Simulation summary

At the PBEsol on HSE06 geometries level, Ni replacing B in c-boron nitride (-1 charge state, spin-1, near-Cs symmetry) shows a net spin magnetization summed over all B sites of 0.08 electrons, a net spin magnetization summed over all N sites of 0.66 electrons and a net spin magnetization summed over all Ni sites of 1.26 electrons.